Simulation summary

Co2Ge2Pr(105) slab [I4/mmm, No. 139]
functional: r²SCAN
work function: 3.55 eV